crystal, space group, case, theory, remark, result
calcium titanium silicate (CaTiSiO5), C2/c, phosphorus replacing silicon (P_Si), r2SCAN with HSE06 band edges, further charges may be stable, unpaired-electron count n_unp at a net charge of +1 0.00; unpaired-electron count n_unp at a net charge of 0 1
B4 Ir5 Rh1, C2/m, "(20-1) surface, top layer IrB, then Ir and, on the other side, top layer Rh, then IrB", r²SCAN, -, surface energy γ̄ (mean of top and bottom surfaces) 2.78 J/m²; mean tensile surface stress τ (in-plane average) 3.2 N/m
O1 P1 Y1 Zn1, R-3m, magnesium replacing yttrium (Mg_Y), HSE, -, charge-state transition level (0/−) referenced to the VBM 0.02 eV; charge-state transition level (0/−) under the CBM 2.02 eV
Ba2TiO4, P21/c, "O vacancy, site 4e at 0.33 0.24 0.81", HSE, -, "ZPL position for hole capture by a center of charge +1 3.45 eV; reorganisation energy λ for hole capture by a centre of charge +1 1.90 eV; average phonon energy for hole capture in charge state +1 32 meV; lower limit of the Huang-Rhys parameter for hole capture at q = +1 59.1; classical activation energy for non-radiative capture of a hole by the defect with charge +1 0.31 eV; free-to-bound emission peak (radiative hole capture, initial q = +1) 1.54 eV"
zinc cyanamide (ZnCN2), I-42d, lithium replacing zinc (Li_Zn), DD-RSH-CAM, further charges may be stable, luminescence band width at 300 K for capture of an electron by the defect with charge 0 0.60 eV
C1 F2 La2, P-3m1, "(01-12) surface, top layer LaF, then C", r²SCAN, -, average surface stress (fxx + fyy)/2 (positive in tension) 1.0 N/m
Be1 Se2 Zn1, P-4m2, "(112) surface, top layer Se, then ZnBe, from the bulk band edges", HSE, -, ionisation energy 6.2 eV
Ba2 Hf1 S4, I4/mmm, "neutral barium vacancy (V_Ba), Ba-rich", r2SCAN+rVV10, -, change in net magnetic moment 0.0 μB